Simulation summary

DFT-r2SCAN gives Pd2Pt3Sb2 in C2/m an E_form of -0.26 eV per atom.

DFT-r2SCAN predicts that Ag14InBi in P4/mmm, No. 123 has an E_form of 0.03 eV per atom.

DFT-r2SCAN predicts that Zr6RhAl2 in P-62m, No. 189 has an E_form of -0.47 eV per atom.

r²SCAN+rVV10 predicts that CsCr5Te8 in C2/m, No. 12 has an E_form of -0.59 eV per atom.

DFT-r2SCAN predicts that Sr2CaPt4Ge3 in P-4m2, No. 115 has an E_form of -0.86 eV per atom.

r²SCAN+rVV10 predicts that Ba6Sb2AsN in P21/c has an E_form of -1.15 eV per atom.

DFT-r2SCAN gives CuPtCrO6 in P-31c an E_form of -0.99 eV per atom.

DFT-r2SCAN gives ErRh4B4 in I41/acd an E_form of -0.64 eV per atom.

r²SCAN+rVV10 gives C3H6N8Na2O4 in P-1 an E_form of -0.54 eV per atom.

DFT-r2SCAN predicts that HfMnNi6 in P4/mmm, No. 123 has an E_form of -0.31 eV per atom.

r²SCAN+rVV10 gives Cs3Ca2I2Cl5 in I4/mmm, No. 139 an E_form of -2.44 eV per atom.

r²SCAN+rVV10 predicts that C20H14CdO10 in P-1, No. 2 has an E_form of -0.47 eV per atom.

r²SCAN+rVV10 predicts that Gd2SnAt2 in P-3m1, No. 164 has an E_form of -1.13 eV per atom.

DFT-r2SCAN predicts that Na6HgCl8 in Fm-3m has an E_form of -1.83 eV per atom.

r²SCAN+U gives MgV4O8 in Pm, No. 6 an E_form of -2.53 eV per atom.

DFT-r2SCAN predicts that RbRa4F10 in I4/mmm, No. 139 has an E_form of -3.61 eV per atom.

r²SCAN+rVV10 predicts that Tl2PdBr3F in Amm2, No. 38 has an E_form of -0.97 eV per atom.

r²SCAN+U gives KCu2Mg2V3O12 in C2/c, No. 15 an E_form of -2.24 eV per atom.

r²SCAN+rVV10 predicts that CsPt2Te3 in R-3m, No. 166 has an E_form of -0.68 eV per atom.

r²SCAN+rVV10 predicts that AcCdBiO in P4/nmm, No. 129 has an E_form of -1.87 eV per atom.

r²SCAN+rVV10 predicts that Tl2BiInI6 in R3, No. 146 has an E_form of -0.55 eV per atom.

DFT-r2SCAN gives Ta6PtGa in Pm-3 an E_form of -0.30 eV per atom.

DFT-r2SCAN predicts that ZrHg in P4/mmm, No. 123 has an E_form of -0.25 eV per atom.

DFT-r2SCAN gives ScZr2Al in P4/mmm, No. 123 an E_form of -0.27 eV per atom.

DFT-r2SCAN gives TaNbCrMn in P4mm, No. 99 an E_form of 0.03 eV per atom.

DFT-r2SCAN gives MoNi7 in P-6m2 an E_form of 0.06 eV per atom.

DFT-r2SCAN gives Ag2MnSbS4 in Pmn21, No. 31 an E_form of -0.36 eV per atom.

DFT-r2SCAN predicts that Li4Au2ZnSn in P-4m2, No. 115 has an E_form of -0.49 eV per atom.

r²SCAN+U gives KTlUI6 in P-31c, No. 163 an E_form of -1.16 eV per atom.

DFT-r2SCAN predicts that Cu13TiSb3S16 in P-43n, No. 218 has an E_form of -0.43 eV per atom.

r²SCAN+rVV10 gives La3ScSe6 in Pnnm an E_form of -2.28 eV per atom.

r²SCAN+rVV10 predicts that RbTlMoS4 in Cmcm has an E_form of -0.80 eV per atom.